tetragonal BeSiSb₂ in #122, H interstitial (Hᵢ) | r2SCAN+rVV10, against HSE06's band edges | defect donor level below the conduction band edge 0.56 eV | acceptor level above the VBM 0.36 eV | min(E_T − E_V, E_C − E_T) for the deepest defect level 0.36 eV | defect formation energy of interstitial hydrogen in the +1 charge state for E_F at the top of the valence band 1.61 eV
tetragonal AlZn₂CuTe₄ in #121, H interstitial (Hᵢ) | r2SCAN, against HSE06's band edges | defect donor level below the conduction band edge 1.33 eV | acceptor level above the VBM 0.86 eV | min(E_T − E_V, E_C − E_T) for the deepest defect level 0.86 eV | defect formation energy of interstitial hydrogen in the +1 charge state for E_F at the top of the valence band 1.17 eV
cubic TiHfBa₂O₆ in #225, Na interstitial (Naᵢ) | r2SCAN, against HSE06's band edges | defect donor level below the conduction band edge 0.30 eV | min(E_T − E_V, E_C − E_T) for the deepest defect level 0.30 eV
As2S11 in P1, P on S's site | r2SCAN+rVV10, against HSE06's band edges | defect donor level below the conduction band edge 2.23 eV | acceptor level above the VBM 1.25 eV | min(E_T − E_V, E_C − E_T) for the deepest defect level 1.25 eV | photon energy ħω_max at the maximum of the defect emission band 1.22 eV | classical carrier capture barrier ΔE_b 1.06 eV
tetragonal In₂SiTe in #122, H interstitial (Hᵢ) | r2SCAN, against HSE06's band edges | defect donor level below the conduction band edge 0.09 eV | acceptor level above the VBM 0.92 eV | min(E_T − E_V, E_C − E_T) for the deepest defect level 0.09 eV | defect formation energy of interstitial hydrogen in the +1 charge state for E_F at the top of the valence band 0.74 eV
monoclinic silicon ditelluride (SiTe₂) in #14, H interstitial (Hᵢ) | r2SCAN+rVV10, against HSE06's band edges | defect donor level below the conduction band edge 0.89 eV | acceptor level above the VBM 0.86 eV | min(E_T − E_V, E_C − E_T) for the deepest defect level 0.86 eV | defect formation energy of interstitial hydrogen in the +1 charge state for E_F at the top of the valence band 0.87 eV
orthorhombic W₃Bi₂O₁₂ in #29, Cl interstitial (Clᵢ) | r2SCAN, against HSE06's band edges | defect donor level below the conduction band edge 1.50 eV | acceptor level above the VBM 1.96 eV | min(E_T − E_V, E_C − E_T) for the deepest defect level 1.50 eV
trigonal Sc₂CF₂ in #164, H interstitial (Hᵢ) | r2SCAN+rVV10, against HSE06's band edges | defect donor level below the conduction band edge 0.30 eV | acceptor level above the VBM 1.56 eV | min(E_T − E_V, E_C − E_T) for the deepest defect level 0.30 eV | defect formation energy of interstitial hydrogen in the +1 charge state for E_F at the top of the valence band -0.06 eV
rhombohedral Mg₂P₂Se₆ in #148, Si-on-P substitution (Si_P) | r2SCAN+rVV10, against HSE06's band edges (remark: relaxed again to a c axis 11% shorter than its try's) | defect donor level below the conduction band edge 2.93 eV | acceptor transition level of the dopant relative to the valence-band maximum 0.18 eV | min(E_T − E_V, E_C − E_T) for the deepest defect level 0.18 eV
orthorhombic Ag₂BaTe₂ in #62, H interstitial (Hᵢ) | r2SCAN, against HSE06's band edges | defect donor level below the conduction band edge 0.88 eV | acceptor level above the VBM 0.58 eV | min(E_T − E_V, E_C − E_T) for the deepest defect level 0.58 eV | defect formation energy of interstitial hydrogen in the +1 charge state for E_F at the top of the valence band 1.36 eV
rhombohedral In₂SrP₂ in #166, H interstitial (Hᵢ) | r2SCAN, against HSE06's band edges | defect donor level below the conduction band edge 0.52 eV | acceptor level above the VBM 0.33 eV | min(E_T − E_V, E_C − E_T) for the deepest defect level 0.33 eV | defect formation energy of interstitial hydrogen in the +1 charge state for E_F at the top of the valence band 1.37 eV
triclinic La₄V₃O₁₆P in #1, H interstitial (Hᵢ) | r2SCAN, against HSE06's band edges | defect donor level below the conduction band edge 1.46 eV | acceptor level above the VBM 4.67 eV | min(E_T − E_V, E_C − E_T) for the deepest defect level 1.46 eV | formation energy of interstitial H⁺ with the Fermi level at the valence band maximum (H₂ gas reference) -2.23 eV
tetragonal CuLi₅S₃ in #119, Ni-on-Cu substitution (Ni_Cu) | r2SCAN, against HSE06's band edges | defect donor level below the conduction band edge 2.29 eV | acceptor level above the VBM 2.59 eV | min(E_T − E_V, E_C − E_T) for the deepest defect level 1.11 eV | acceptor PL peak energy 1.95 eV | classical carrier capture barrier ΔE_b 2.76 eV
X2-scandium oxyorthosilicate, Cu interstitial (Cuᵢ) | r2SCAN, against HSE06's band edges | defect donor level below the conduction band edge 1.27 eV | acceptor level above the VBM 5.16 eV | min(E_T − E_V, E_C − E_T) for the deepest defect level 1.97 eV
GaAlO3 in Pna21, interstitial F | r2SCAN, against HSE06's band edges | defect donor level below the conduction band edge 2.22 eV | acceptor level above the VBM 3.24 eV | min(E_T − E_V, E_C − E_T) for the deepest defect level 2.22 eV
monoclinic Zr₂O₃S in #4, N-on-O substitution (N_O) | r2SCAN, against HSE06's band edges | defect donor level below the conduction band edge 2.54 eV | acceptor level above the VBM 1.57 eV | depth of the deepest N level 1.57 eV